When corundum-type Ti2O3 (space group R-3c) is calculated with r²SCAN (remark: doubtful), the near-Fermi-level density of states (DOS, window half-width ≈ 0.2 eV) is 0.283 states/eV per atom.
When Nb1 O6 Sc1 Sr2 (space group P4/mmm, No. 123) is calculated with r²SCAN, the V/N is 13 A^3/atom.
We ran GGA-PBE on a sheet of CoCl2 (+2.4% biaxial strain in its plane) and found that its E_vac − E_CBM is 6.0 eV.
We ran GGA-PBE on B2 TiRu (space group Pm-3m) and found that its incompressibility is 217 GPa.